monoclinic HfO2, C(O)–Sc(Hf), charge +2, spin 1/2, on the O site with 3 Hf at a mean 2.08 Å, about C1 symmetry, nucleus: Hf with 6 O at 2.07 to 2.20 Å and 1 C at 2.29 Å, 2.29 Å from the atom with the most spin / DD-PBE0 on HSE06 geometries (remark: the isotropic part lacks core polarization) / isotropic component of the ¹⁷⁷Hf hyperfine tensor 37.6 MHz / axial part (A∥ − A_iso)/2 of the ¹⁷⁷Hf hyperfine tensor 11.9 MHz